Simulation summary

an intermediate complex in the ligand exchange MoF6 + TiCl4 → MoClF5 + TiCl3F in the gas phase (singlet, with both the old and the new bonds) was studied in PBE0-D3(BJ)//ωB97X-D3(BJ) (remark: not checked against measurements), where its enthalpy minus the summed enthalpies of the isolated reactants, all at 298 K equals 43.4 kJ mol⁻¹.

Within HSE06+rVV10 on r2SCAN+rVV10 geometries, one Rh atom on free-standing monolayer 1T-PtSe2 with one Pt vacancy (remark: the same calculation in r2SCAN+rVV10 missed its lab check; may not be converged) is found to have an ETS − E_free atom for penetration through the sheet of -3.01 eV and a transition-state energy for passing through the sheet, relative to an adatom on the pristine sheet of -0.52 eV.

a single copper adatom on iridium (111) subjected to 1.5% in-plane biaxial compression was studied in transition-state theory on r2SCAN+rVV10 (remark: not checked against measurements; only a scale, as the barrier is under 3 kT), where its single-path hopping rate in the most favourable direction at 400 °C equals 1.4e+11 s⁻¹.

Mo((CH3)3CN)2(N(CH3)2)2 adsorbed on Mo(110) precovered with 14.3 Zn per nm² (1.75 nm² cell) was studied in rev-vdW-DF2 (remark: this method missed its lab check on clean surfaces; it binds differently on the clean surface), where its change in adsorption energy relative to the clean surface (positive = weaker binding) equals 3.50 eV.

the reaction Ru(dmbd)(CO)3* → Ru(CH3C(CH)C(CH2)CH3)(CO)3* + H* on Ru(0001) precovered with 3.8 NH per nm² (1.59 nm² cell, dmbd: 2,3-dimethylbutadiene) was studied in optB88-vdW//rev-vdW-DF2 (remark: the same calculation in rev-vdW-DF2 missed its lab check on clean surfaces' barriers; DFT didn't follow the whole path), where its activation energy from the adsorbed reactant equals 0.71 eV, its transition-state energy relative to the gas-phase reactant equals -2.28 eV and its change in transition-state energy from the clean surface, with both energies relative to the gas equals 0.94 eV.

Within HSE06-D3//r2SCAN+rVV10, HfCl4 on an initially clean TiO2(001) surface, anatase polymorph (coverage 0.78 per nm², intact) (remark: not checked against measurements; the real surface's reconstruction is left out; a bond of the surface opens) is found to have an adsorption energy, negative when adsorption is favourable of -4.45 eV.

gaseous Zr(NEtMe)4⁺ (doublet, cation of: tetrakis(ethylmethylamido)zirconium (TEMAZ)) was studied in ωB97X-D3(BJ), where its Hirshfeld charge of the zirconium atom equals 0.67 e, its least positive Hirshfeld charge on one ethylmethylamido ligand equals -0.02 e, its most positive Hirshfeld charge on one ethylmethylamido ligand equals 0.39 e, its integrated spin density on the Zr atom (Hirshfeld partitioning) equals 0.00, its lowest Hirshfeld spin population on one ethylmethylamido ligand equals 0.01 and its highest Hirshfeld spin population on one ethylmethylamido ligand equals 0.93.

Within optB88-vdW//rev-vdW-DF2, the elementary step SiClN(CH3)2* + * → SiN(CH3)2* + Cl* on TaSi2(10-12) with Si termination (remark: not checked against measurements) is found to have a ΔrE for separately adsorbed species of -0.08 eV.

An O vacancy holding one H (charge 0; as H on metal; the missing O was bonded to 1 In and 2 Zn; nearest metals Zn at 1.9 Å, In at 2.4 Å, Zn at 2.9 Å, Ga at 3.1 Å and Ga at 3.4 Å) in low-density a-InGaZnO4 (ρ = 5.24 g/cm³) was studied in LAK on r2SCAN geometries (remark: not checked against measurements; a learned potential made the glass; the structure isn't a minimum in HSE06; this form is never the stable one in HSE06), where its rms width of the whole ESR spectrum from In, Ga and H hyperfine coupling equals 47.9 mT, its overall ESR hyperfine broadening from In, Ga and H nuclei (standard deviation σ, single dominant nucleus excluded) equals 33.5 mT and its spin participation number divided by the number of atoms in the cell (N ≈ 170) equals 0.043.

Within PBE0-D3(BJ)//ωB97X-D3(BJ), gaseous Al(CH2SiMe3)Cl2 (name: dichloro(trimethylsilylmethyl)aluminium) (remark: not checked against measurements) is found to have an IP_ad (cation rearranges during geometry optimization) of 8.82 eV, an EA_adiab of 0.97 eV and an anion vertical electron detachment energy (VEDE) of 2.05 eV.

Within rev-vdW-DF2, the sublimation AlCl3(s) → AlCl3(g) (layered structure, space group C2/m, 2 formula units per primitive cell) (remark: this method missed its lab check on differences between like compounds; probably too high, as the crystal has no thermal expansion or disorder) is found to have a ΔS_sub(298 K, 1 bar) of 203 J/(mol K).

TlCu2S2 in I4/mmm (r2SCAN structure) was studied in r2SCAN + Boltzmann transport with a constant mean free path (remark: this method missed its lab check; so anisotropic that a polycrystal's value can lie far from the mean), where its ordinary Hall coefficient for B ∥ a and ωcτ ≪ 1 at 295 K (RH < 0 for electrons) equals 3.72 ×10⁻¹⁰ m³/C, its ordinary weak-field Hall coefficient at 295 K with the field along the c axis (negative for electron-like carriers) equals 4.34 ×10⁻¹⁰ m³/C and its direction-averaged ordinary low-field Hall coefficient RH at 295 K (negative for electrons) equals 3.93 ×10⁻¹⁰ m³/C.